Computed values

## Mn in the Σ = 5 (310) symmetric tilt boundary of fcc Cu, tilt axis [001], 1.24 solute atoms per nm²
DFT (r2SCAN) results
remark: this method missed its lab check
segregation energy from its most stable site in bulk Cu (negative if bound) (most stable site): -0.56 eV